Computed values

Task: estimate the MACE-MPA-0 (machine-learned potential) result for Li5PS4Cl2 (space group Amm2, No. 38).
Answer: formation energy -1.2 eV per atom

Q: What does B1WC give for C14H18Br2At2N2 (space group P-1, No. 2) (+1.5% strain applied along the [100] axis)?
A: The theoretical direct band gap is 3.445 eV.

Q: What does GGA-PBEsol give for In5Te6 (space group C2/m, No. 12) ((010) biaxial strain, ε = -3%)?
A: The atomic volume is 29 Å³ per atom.

Q: What does DFT-LDA give for Ni5TiS2 (space group I4/mmm, No. 139)?
A: The density of states within about 0.2 eV of the Fermi energy is 0.630 states/eV per atom.

Task: estimate the r2SCAN meta-GGA result for Li2HgGeS2Se2 (space group Fmm2, No. 42).
Answer: Voigt–Reuss–Hill shear modulus 17.24 GPa, modulus of elasticity (Hill average) 45.14 GPa, Poisson's ratio (Voigt–Reuss–Hill average) 0.309, longitudinal wave velocity of the polycrystalline aggregate 3.679 km s⁻¹ and shear sound speed (polycrystalline) 1.933 km s⁻¹

Task: estimate the rVV10 result for V5Ru3 (space group P4/mmm, No. 123).
Answer: theoretical energy band gap 0.0 eV

Task: estimate the rev-vdW-DF2 result for RuO4 (space group C2/c, No. 15) ((001) biaxial strain, ε = -2%).
Answer: strain energy Es 1.777 meV per atom and mean in-plane stress σ∥ (positive = tensile) -0.665 GPa

Q: What does MS1 give for Fe3Ni (space group P2/m, No. 10)?
A: The density of states within about 0.2 eV of the Fermi energy is 0.648 states/eV per atom, the average Fermi velocity is 3.851 10⁵ m/s, the spin polarization near EF is -50.06 % and the largest local magnetic moment (spin contribution) is 2.625 Bohr magnetons.